First-principles data

According to hybrid DFT (HSE06), Ba2Rh (Fm-3m) (on the lattice of Sr2Rh) has a D(E) averaged from about 0.2 eV below to about 0.2 eV above E$_{F}$ of 0.713 states/eV per atom and a mean magnitude of the group velocity on the Fermi surface of 4.276 10⁵ m/s.